Computed values

r²SCAN run on Cl substituted for Cu at the metastable coincidence heterointerface between Al-terminated (001)-oriented θ-CuAl₂ and Ta-terminated (0001)-oriented WC-prototype TaN, most stable solute position, Γ = 1/1.08 atoms/nm², 3:15 interface supercell, twisted by 15°, TaN lattice strained 0.1% and -3.7% (remark: an idealized interface, with no sites tried inside the TaN; the clean interface may be only metastable) finished: r_min(Cl–Al) measured from the solute = 2.26 Å, Cl solute Voronoi volume = 17.7 Å^3